Calculated properties

- diamond cubic Si in Fd-3m, Nb on Si's site, charge -1, 2 unpaired electrons, no free-carrier scattering, 1e20 defects/cm³: r2SCAN + T-matrix and Boltzmann transport (remark: this method missed its lab check on dopants that give free carriers; leaves out scattering by the defect's spin or reorientation) lattice thermal conductivity κ$_L$ at 200 K 97.4 W/(m K), lattice thermal conductivity κ$_L$ at 400 K 55.2 W/(m K), lattice thermal conductivity κ$_L$ at 600 K 39.7 W/(m K)
- the gas-phase silylation ZrF4 + SiH4 → Zr(SiH3)F3 + HF: ωB97M-V//ωB97X-D3(BJ) κ$_{Eck}$ at 100 °C for the highest-lying TS 1, κ$_{Eck}$ at 200 °C for the highest-lying TS 1, κ$_{Eck}$ at 300 °C for the highest-lying TS 1, κ$_{Eck}$ at 400 °C for the highest-lying TS 1